First-principles data

We ran r2SCAN+rVV10 on one W adatom at the triangular-microfaceted B step of the Ir(111) surface (remark: the adatom is metastable, as it's lower once it enters or rearranges the surface; the program warned about an electronic state) and found that its step attachment energy at the ascending step edge, relative to the terrace (negative if bound to the step) is -1.123 eV.